DFT results

Calculations on perovskite WLaN3 with r2SCAN with spin-orbit coupling yield a VBM spin splitting (r2SCAN) of 0.000 meV, a r2SCAN k-linear spin-splitting coefficient at the VBM of 0.05 eV Å, a proportion of Rashba-type spin texture at the VB edge calculated with r²SCAN of 0.00 %, a r2SCAN spin splitting at the conduction band minimum of 236 meV and a valley splitting Δ_v of the valence band edge at the r²SCAN level of 0.000 meV.

With r2SCAN with spin-orbit coupling, we obtain for ScAuS2 [R-3m] a VBM spin splitting (r2SCAN) of 0.000 meV, a r2SCAN k-linear spin-splitting coefficient at the VBM of 0.00 eV Å, a proportion of Rashba-type spin texture at the VB edge calculated with r²SCAN of 0.00 %, a r2SCAN spin splitting at the conduction band minimum of 0.000 meV and a r2SCAN k-linear spin-splitting coefficient at the CBM of 0.00 eV Å.

Calculations on wurtsalt ZnZrN2 [P3m1] with r2SCAN with spin-orbit coupling yield a VBM spin splitting (r2SCAN) of 0.000 meV, a r2SCAN k-linear spin-splitting coefficient at the VBM of 0.03 eV Å, a proportion of Rashba-type spin texture at the VB edge calculated with r²SCAN of 0.00 %, a r2SCAN spin splitting at the conduction band minimum of 0.000 meV and a r2SCAN k-linear spin-splitting coefficient at the CBM of 0.07 eV Å.

Calculations on Bi2SeS2 [R3m] with r2SCAN with spin-orbit coupling yield a VBM spin splitting (r2SCAN) of 46 meV, a r2SCAN k-linear spin-splitting coefficient at the VBM of 0.96 eV Å, a proportion of Rashba-type spin texture at the VB edge calculated with r²SCAN of 100 %, a single-axis spin fraction at the valence band edge in r²SCAN of 50 % and an overall single-axis fraction of the VBM spin texture (r2SCAN) of 50 %.